First-principles data

- reaction Ru(C6H6)(chd)* → Ru(cyclo[CCHCHCHCHCH])(chd)* + H* on Ru(0001) precovered with 10.1 H per nm², 1.59 nm² cell, chd: 1,3-cyclohexadiene: harmonic transition-state theory on r2SCAN+rVV10//rev-vdW-DF2 (remark: the same calculation in rev-vdW-DF2 missed its lab check on clean surfaces' barriers; the search may have missed a lower arrangement of the layer; may be too fast, as any rise to the separated fragments isn't counted) log₁₀ of the forward rate constant kf (s⁻¹) at 200 °C 5.6, log₁₀ of the forward rate constant kf (s⁻¹) at 300 °C 6.9, log₁₀ of the forward rate constant kf (s⁻¹) at 400 °C 7.8
- bare CoSi2(111), ending in a Si-Co-Si trilayer, C atom (bonded to 3 H and N; one of 8 alike) of intact adsorbed Zr(NMe2)4, coverage 0.91 per nm²: r2SCAN ΔSCF on r2SCAN+rVV10 geometries (remark: its lab check passed, but had no case like this) BE(C 1s) relative to the Fermi edge with single-line experimental calibration 285.42 eV
- α-Al₂O₃ (#167), Pt interstitial, charge state 0: DFT-r2SCAN (remark: such values missed their lab check) initial-state O 1s core-level binding energy shift relative to the pristine crystal for an atom 1.9 Å from the defect center -0.29 eV, initial-state O 1s core-level binding energy shift relative to the pristine crystal for an atom 2.0 Å from the defect center 0.35 eV, initial-state O 1s core-level binding energy shift relative to the pristine crystal for an atom 2.4 Å from the defect center -0.14 eV, initial-state O 1s core-level binding energy shift relative to the pristine crystal for an atom 2.5 Å from the defect center -0.08 eV, initial-state O 1s core-level binding energy shift relative to the pristine crystal for an atom 2.6 Å from the defect center -0.83 eV, initial-state O 1s core-level binding-energy shift relative to the perfect crystal (single atom 2.8 Å from the defect center, lower value of the 2 inequivalent sites at that distance) 0.06 eV
- amorphous TiO₂ with 4.1×10¹⁴ OH/cm², reaction O-H* + MoO2Cl2 → O-MoO2Cl* + HCl at a full inhibitor layer of 3-hexyne (bound by hexyne + H* → C6H11*; 2.7 per nm²), cell footprint 1.46 nm², gas pressure set to 10 Pa: transition-state theory on r2SCAN+rVV10 (remark: not checked against measurements; an unconfirmed saddle; one patch of a glass that a learned potential made; the separated products may be too high; with estimated vibrations) common logarithm of the net per-site reaction rate in s⁻¹ at 250 °C, competition from other reactions ignored 2.2, common logarithm of the net per-site reaction rate in s⁻¹ at 400 °C, competition from other reactions ignored 2.1, common logarithm of the net per-site reaction rate in s⁻¹ at 550 °C, competition from other reactions ignored 2.1